DFT results

Compound  Space group  Case  Theory  Remark  Result  experimental value
orthorhombic osmium diboride  -  +1% biaxial strain in the (001) plane  DFT (r2SCAN)  -  distance from osmium to the furthest atom in its first coordination sphere 2.294 angstrom; perpendicular strain ε_⊥ along the (001) normal -0.401 %  -
tetragonal NaLi2AgI4  I-42m  -  r2SCAN+D4  without LO-TO splitting  highest optical phonon frequency at Γ 287 cm-1  -
SnHfSi2O8  C2/m  -  DFT (r2SCAN)  -  crystal density 6.674 g/cm³; average nearest-neighbor distance 1.838 angstrom; cell length a 9.028 angstrom; lattice constant b 5.881 angstrom; lattice constant c 4.513 angstrom; conventional unit cell angle β 91.32 °  -
orthorhombic Ag10PtAu  Fmmm  -  DFT (PBEsol)  -  bulk modulus K 135 GPa  -
tetragonal Au2AgGa  P4/mmm  on the lattice of Pd2AgGa  DFT (PBEsol)  -  near-Fermi-level density of states (DOS, window half-width ≈ 0.2 eV) 0.266 states/eV per atom; mean carrier speed at the Fermi energy 10.38 10⁵ m/s; orientationally averaged unscreened plasma frequency 8.792 eV; Drude plasma frequency for light polarized in the basal plane 8.898 eV; free-carrier plasma energy in the c direction 8.576 eV; bulk resistivity × MFP, directional mean 8.277 10⁻¹⁶ Ω m²  -
rhombohedral Sc4GaAl3N8  R3m  -  r2SCAN+D3(BJ)  doubtful: it includes the strain energy of another functional's geometry  E_f -1.66 eV/atom  -
orthorhombic ZrTa2C  Cmmm  -  HISS  -  lowest ω_opt(Γ) (< 0 if imaginary) 128.0 cm-1  -
SrMg2Sb2O8  R-3  -  AM05  -  electron effective mass 0.35 m_0  -
Hg3Se2Te  P3m1  -  r2SCAN+SOC  -  V/N 31.2 Å³ per atom  -
hexagonal ZrTa2GaC2  P63mc  -  DFT (LDA)  doubtful: it includes the strain energy of another functional's geometry  E_f -0.71 eV/atom  -
orthorhombic V4WRu  Cmmm  -  PET-MAD-S 1.6 (machine-learned potential)  -  E_f -0.23 eV/atom  -
tetragonal Mg4AuTl  I422  -  DFT (PBEsol)  -  V/N 22.0 Å³ per atom  -
trigonal MgCa2F6  P-31m  -  DFT (r2SCAN)  -  calculated min. direct gap 7.663 eV  -
orthorhombic Zr2NiP  Amm2  -  r2SCAN+rVV10  -  E_f -1.09 eV/atom  -
hexagonal RbZnSb  P63/mmc  on the lattice of KZnSb  RS-DDH+SOC  -  calculated min. direct gap 1.121 eV  -
tetragonal IrAl5  I4/mcm  -  r2SCAN+rVV10  -  calculated band gap 0.00 eV  -
Pb2Sb2O7  C2/m  -  DFT (r2SCAN)  -  calculated min. direct gap 2.034 eV  -
rhombohedral SrSnSe2  R-3m  -  r2SCAN0  -  calculated band gap 2.39 eV  -
Bi4SeTe5  R-3m  +1.6% uniaxial strain along [1-100]  GFN1-xTB (tight binding)  without LO-TO splitting  highest optical phonon frequency at Γ 211 cm-1  -
tetragonal LiAgZnSiSe4  I-4  -  hybrid DFT (HSE06)  -  crystal density 4.635 g/cm³; average nearest-neighbor distance 2.389 angstrom; cell length a 5.553 angstrom; lattice constant c 12.18 angstrom; Li-site bond length averaged over the 4 nearest neighbours 2.527 angstrom  -
orthorhombic Sr2Ag2Al  Immm  -  r2SCAN+SOC  -  E_f -0.29 eV/atom  -
tetragonal Ta2Si3C4Ge  I-4m2  -  DFT (r2SCAN)  -  lowest ω_opt(Γ) (< 0 if imaginary) 61.12 cm-1  -
bromellite (beryllium oxide)  -  -1% biaxial strain in the (10-10) plane  r2SCAN+D3(BJ)  -  total energy per atom referenced to zero strain 2.476 meV/atom; average in-plane stress (tensile positive) -5.378 GPa  -
ZnTe  F-43m  +1.6% uniaxial strain along [111], other dimensions held  DFT (r2SCAN)  -  total (electronic + ionic) dielectric constant 10.7  unstrained ZnTe (sphalerite, F-43m): static permittivity = 9.67
tetragonal Li2TlGaTe4  I-4  -2% uniaxial strain along [001]  DFT (r2SCAN)  -  mean transverse normal strain 0.854 %  -
KInF2Cl2  P4/mmm  -  DFT (PBEsol)  -  C13 15.47 GPa; C33 76.10 GPa; C44 2.88 GPa; median energy of optical excitations 9.533 eV; Voigt-Reuss-Hill Poisson ratio ν_VRH 0.357  -
VSi  P213  -  OFR2  doubtful: it includes the strain energy of another functional's geometry  E_f -0.43 eV/atom  -
La2AgCd3  P-6m2  -  SCAN+rVV10  -  V/N 25.5 Å³ per atom  -
cubic ordered AgI0.75Cl0.25  Pm-3m  -  DFT (PBEsol)  -  bulk modulus K 49 GPa  -
Mg2TiGeSe6  R3  -  DFT (PBEsol)  -  V/N 22.2 Å³ per atom  -
Ca2PtGaO6  R-3  -  MACE-MPA-0 (machine-learned potential)  -  maximum zone-centre vibrational frequency of the computational cell 646.1 cm-1  -
trigonal Ge2As2Te5  P-3m1  -2.25% uniaxial strain along [11-20]  vdW-DF2  -  lowest ω_opt(Γ) (< 0 if imaginary) -50.81 cm-1  -